We ran r2SCAN on MgTaSn (P4/nmm) and found that its density of states at the Fermi energy including spin-orbit interaction is 0.37 per eV per atom. We ran r2SCAN on tetragonal Sn2Ag2Ba (I4/mmm) and found that its density of states at the Fermi energy including spin-orbit interaction is 0.49 per eV per atom. When Ni4ZnSb (C2/m) is calculated with r2SCAN, the density of states at the Fermi energy including spin-orbit interaction is 0.62 per eV per atom. We ran r2SCAN on tetragonal Sr2Au4Ge3Bi (P-4m2) and found that its density of states at the Fermi energy including spin-orbit interaction is 0.40 per eV per atom. We ran r2SCAN+rVV10 on rhombohedral Ir2La4Br (R-3m) and found that its density of states at the Fermi energy including spin-orbit interaction is 0.62 per eV per atom. We ran r2SCAN on tetragonal AuCu3Ca2As4 (P-4m2) and found that its density of states at the Fermi energy including spin-orbit interaction is 0.31 per eV per atom. We ran r2SCAN on orthorhombic Pu2RhKS4 (Cmcm) and found that its density of states at the Fermi energy including spin-orbit interaction is 0.90 per eV per atom. We ran r2SCAN on ZrRh2Ir (P4/mmm) and found that its density of states at the Fermi energy including spin-orbit interaction is 0.74 per eV per atom and its cohesion energy calculated with SO coupling is 6.38 eV per atom.